DFT results

NaBe4P3 (Cmcm) by r²SCAN -> formation energy -0.4 eV/atom
TiB31CN31 (R3m) by r²SCAN -> formation energy -1.2 eV/atom
Hg2Rh2Sc (Cmmm), non-spin-polarized by r²SCAN -> formation energy -0.4 eV/atom
Mn4WSb4 (I4/m) by r²SCAN -> formation energy 0.0 eV/atom
BiSeO3Cl (Pnma) by r²SCAN+rVV10 -> formation energy -1.1 eV/atom
PdCd7Hg8O16 (P21/c), non-spin-polarized by HSE -> formation energy -0.6 eV/atom
Pt7Sc16Ge8 (P1) by r²SCAN -> formation energy -1.1 eV/atom
Y10CsO10 (P4/nmm) by r²SCAN+rVV10 -> formation energy -3.0 eV/atom
AlPtTe (P21/c) by r²SCAN+rVV10 -> formation energy -0.7 eV/atom
monoclinic alite (C3S) (Cm) by r²SCAN -> formation energy -3.3 eV/atom [measured: Ca3SiO5 (phase not stated): formation enthalpy = -699.5 kcal/mol (298 K)]
Hf15Ge16 (Cm) by GGA-PBEsol -> formation energy -0.7 eV/atom
Nb3CaO6 (Immm) by r²SCAN -> formation energy -2.9 eV/atom